First-principles data

1T-cobalt ditelluride was studied in r2SCAN+rVV10, where its shear modulus equals 25 GPa and its Young's modulus equals 65 GPa.

tetragonal UMnPt6 [No. 123] was studied in r²SCAN, where its net moment equals 0.73 μB per atom.

Within r2SCAN+rVV10, orthorhombic PtGeTe [No. 29] is found to have a bulk modulus of 125 GPa.

RbSc3Te5 [C2/m] was studied in r2SCAN+rVV10, where its volume equals 32.2 Å³ per atom.